We ran r2SCAN, with half a hole on SnB2O3F2 in P31m (element: F, hole: half) and found that its position of the first maximum of dμ/dE in the HCH F K-edge XAS is 688.2 eV, its energy of the first F K-edge XANES peak in the half-core-hole approximation is 688.9 eV, its absorption cross section at the first peak of the F K edge (half core hole) is 0.443 Mb and its photon energy of the strongest F K-edge X-ray absorption peak with half a 1s electron removed is 696.9 eV.